At the phonons at Γ and the response to a field (r²SCAN) level, Cu4TiSe4 (space group P-43m) (temperature: 300, bands: hse06, carriers: electrons, doping: 19) shows a DC dielectric constant specified in the AMSET settings of 10.6 and an effective polar phonon energy of 26 meV.
According to r2SCAN meta-GGA, Cu3GaS4 (space group I-42m) has a ΔE_f of -0.5 eV/atom.